Computed values

Formula & Symmetry & Case & Functional & Remark & Result \\
\hline
InGaZnO$_{4}$ (amorphous, low density, 5.53 g/cm³) & - & hydroxyl's O at interstitial H (charge -1; with two electrons trapped on metals) & LAK ΔSCF on r2SCAN geometries & a learned potential made the glass; some sites may ionize in a larger cell; some sites aren't minima in HSE06; most sites include a lasting rearrangement of the glass; most sites are probably less stable than at charge +1 & scatter (1σ) of the core-level O 1s binding-energy shift (over 32 sites) 0.64 eV \\
monoclinic HfO2 & P21/c & Al on Hf's site next to N on O's site, charge -1, spin 1/2, on the O site with 3 Hf at a mean 2.08 Å, about C1 symmetry, nucleus: Al with 5 O at 1.85 to 2.12 Å and 1 N at 1.99 Å, part of the defect, 1.99 Å from the atom with the most spin & HSE06 & this charge is never the stable one; the isotropic part lacks core polarization & isotropic ²⁷Al hyperfine coupling a -34.5 MHz; axial ²⁷Al hyperfine coupling b (A∥ = a + 2b) 0.60 MHz \\
Si(111), with one H on each top Si atom & - & Cl atom (in Cl3Hf; bonded to Hf; one of 3 alike) of the adsorbed product of the step Si-H* + HfCl4 → Si-HfCl3* + HCl, coverage 0.87 per nm² & r2SCAN on r2SCAN+rVV10 geometries & the product may have lower forms & Bader charge of Cl (ground state) -0.58 e; Bader charge of Cl (with the core hole, counting its charge) 0.10 e; adsorbate's gain of Bader electrons with the core hole (which overstates the charge transfer) 0.31 \\
amorphous SiO$_{2}$ surface bearing 4.1 OH groups per nm² & - & reaction [C5H13O2Si]* + Mo(cht)(CO)3 → [C5H13O2Si]Mo(cht)(CO)2* + CO (Mo(cht)(CO)3 = tricarbonyl(cycloheptatriene)molybdenum) at a full inhibitor layer of trimethoxy(propyl)silane (bound by Si(nPr)(OMe)3 + H* → SiC5H13O2* + CH4O; 2.8 per nm²), 1.45 nm² cell, gas at 10 Pa & transition-state theory on HSE06-D3(BJ)//r2SCAN+rVV10 & not checked against measurements; an unconfirmed saddle; one patch of a glass that a learned potential made; the slab has a lower form; with estimated vibrations & Arrhenius activation energy of the reaction from the adsorbed state (250 °C) 1.90 eV; log10 of the rate constant of the reaction from the adsorbed state in s⁻¹ (250 °C) -5.7; log10 of the reverse rate constant in s⁻¹ (250 °C) 11.0; log10 of the reaction probability per collision (250 °C) -18.7 \\
SiCl$_{3}$CH$_{3}$ on Ru(0001) & - & - & RPBE//rev-vdW-DF2 & the same calculation in rev-vdW-DF2 missed its lab check & adsorption energy (negative if bound) 0.50 eV; formation energy (against CH4(g), SiH4(g), HCl(g) and H2(g)) -1.46 eV \\
HfO$_{2}$:Ni (6.25 cat%) in the monoclinic P21/c phase with compensating V_O on 3.12% of sites & - & stress-free, one quasi-random Hf30Ni2O62 cell & r2SCAN+rVV10 & not checked against measurements & energy relative to the polar Pca21 phase -46.4 meV per formula unit \\
bixbyite In$_{2}$O$_{3}$ & Ia$\bar{3}$ & Zn-on-In substitution, C2-symmetric In site, charge -1, no free-carrier scattering, 1e20 defects/cm³ & PBEsol (partly with r2SCAN force constants) + T-matrix and Boltzmann transport & the same calculation in r2SCAN missed its lab check on dopants that give free carriers; the defect's scattering is probably a little low & mean phonon-defect scattering rate (0.5 THz) 0.017 ns⁻¹; mean phonon-defect scattering rate (1 THz) 0.25 ns⁻¹; mean phonon-defect scattering rate (1.5 THz) 1.2 ns⁻¹; mean phonon-defect scattering rate (2 THz) 3.4 ns⁻¹; mean phonon-defect scattering rate (3 THz) 12 ns⁻¹; mean phonon-defect scattering rate (4 THz) 19 ns⁻¹ \\
defect complex of Sn_Ga and H near the interface of amorphous HfO$_{2}$ on amorphous InGa$_{3}$Zn$_{2}$O$_{8}$ & - & 1.4 Å into the amorphous InGa3Zn2O8 from interface 1 & TASK & one site in one model; one charge is only metastable; the glass itself may hold the carrier; the passivant doesn't stay bonded at the defect; includes a wider rearrangement of the stack; the same calculation in HSE06 missed its lab check & transition level above valence band of amorphous InGa3Zn2O8 (+2/0) 3.35 eV \\
gas-phase reaction Ta(O)Et3 → Ta(O)HEt2 + C2H4 & - & - & transition-state theory on PBE0-D3(BJ)//ωB97M-V & not checked against measurements; the saddle lies below the separated products & log10 of the high-pressure rate constant in s⁻¹ (200 °C) -3.2; log10 of the high-pressure rate constant in s⁻¹ (300 °C) -0.6; log10 of the high-pressure rate constant in s⁻¹ (400 °C) 1.3 \\
bare (10$\bar{1}$0) facet of hexagonal wurtzite ZnO & - & Cl atom (in Cl2Hf; bonded to Hf, and to Zn of the surface; one of 2 alike) of the adsorbed product of the step HfCl3* → HfCl2* + Cl* (earlier: HfCl4 dissociates at its bond to Cl), coverage 0.75 per nm² & r2SCAN on r2SCAN+rVV10 geometries & the product may have lower forms & Bader charge of Cl (ground state) -0.65 e; Bader charge of Cl (with the core hole, counting its charge) 0.06 e; adsorbate's gain of Bader electrons with the core hole (which overstates the charge transfer) 0.29 \\
β-Si$_{3}$N$_{4}$(0001) slab carrying 6.0 OH and 6.0 NH surface groups per nm² & - & reaction O-H* + Ru(cymene)(chd) → O-Ru(chd)(cymene·H)* (Ru(cymene)(chd) = (1,3-cyclohexadiene)(p-cymene)ruthenium), 1.50 nm² cell, gas at 10 Pa & transition-state theory on HSE06-D3(BJ)//r2SCAN+rVV10 & r2SCAN+rVV10 missed its lab check on sticking probabilities; a lower path may exist; the product can fall back, so it assumes a further step that takes 1 s; the saddle may be that of another motion; the slab has a lower form; with estimated vibrations & log10 of the net rate per site in s⁻¹, ignoring competing reactions (150 °C) -17.7; log10 of the net rate per site in s⁻¹, ignoring competing reactions (250 °C) -17.4; log10 of the net rate per site in s⁻¹, ignoring competing reactions (350 °C) -17.3; log10 of the net rate per site in s⁻¹, ignoring competing reactions (450 °C) -17.1 \\